Simulation summary

Formula	Symmetry	Case	Method	Result
CsN2V	No. 227	-0.5% strain applied along the [110] axis	PET-OMat-S+D3(BJ) (machine-learned potential)	E_strain 0.140 meV atom⁻¹; uniaxial normal stress (compression negative) -0.552 GPa
orthorhombic CuLa2O4	-	under +1.5% shear between [001] and [100]	SevenNet-0 (machine-learned potential)	E_strain 0.693 meV atom⁻¹; shear component of the stress tensor 1.059 GPa
Al3BGaP5	No. 8	+1% strain applied along the [001] axis	GFN1-xTB (tight binding)	E_strain 0.508 meV atom⁻¹; uniaxial normal stress (compression negative) 0.842 GPa
CuGaO2	Pna21	-2.4% biaxial strain in the (010) plane, other dimensions held	r²SCAN	E_strain 11.54 meV atom⁻¹; average in-plane stress (σ_xx + σ_yy)/2 (tensile > 0) -6.550 GPa
S6SeSn7	No. 148	+1.5% (11-20) biaxial strain	r²SCAN	E_strain 2.931 meV atom⁻¹; average in-plane stress (σ_xx + σ_yy)/2 (tensile > 0) 1.241 GPa
C6N6Na2Pt	No. 162	+1% (0001) biaxial strain	GGA-PBEsol	E_strain 0.099 meV atom⁻¹; average in-plane stress (σ_xx + σ_yy)/2 (tensile > 0) 0.197 GPa
NbNiSi3	Cmmm	-0.8% uniaxial strain along [001]	SevenNet-l3i5 (machine-learned potential)	E_strain 0.335 meV atom⁻¹; uniaxial normal stress (compression negative) -0.945 GPa
Sb4Te3	No. 166	-4.5% strain applied along the [11-20] axis	HSE	E_strain 12.20 meV atom⁻¹; uniaxial normal stress (compression negative) -2.630 GPa